Calculated properties

With DFT-HSE06, we obtain for VCuRb2S4 (space group Fddd) a computed band gap of 2.32 eV.

Calculations on Bi2LaSrS6 (space group P2_1/c) with DFT-HSE06 yield a computed band gap of 1.34 eV.

Calculations on CaBiVO5 (space group P21/c) with DFT-HSE06 yield a computed band gap of 4.51 eV.

With r²SCAN+rVV10 shifted to the HSE06 gap, we obtain for InSe3 (space group P1) a refractive index at long wavelengths of 2.95, an electronic permittivity of 8.69, a refractive index at 589 nm of 3.50, a birefringence at long wavelengths of 0.321, a birefringence at 589 nm of 0.594 and an onset of direct absorption at 1 per μm of 1.44 eV.